Compound & Symmetry & Functional & CBM effective mass [m0] \\
\hline
Al$_5$As$_2$Sb$_3$ & No. 160 & TPSS & 0.12 \\